Simulation summary

When Fm-3m Al(100) on I4/mcm Ba3TiS5(001) is calculated with r2SCAN+rVV10 with HSE06 band edges (remark: this method failed a lab check: a barrier's change between two metals on one substrate), the electron barrier is 0.249 eV and the hole barrier is 1.96 eV.

We ran r2SCAN with HSE06 band edges on the TiSi/Si (100) metal-semiconductor junction, with interfacial Li (remark: this method failed a lab check: a barrier's change on adding atoms) and found that its electron barrier is 0.343 eV and its hole barrier is 0.776 eV.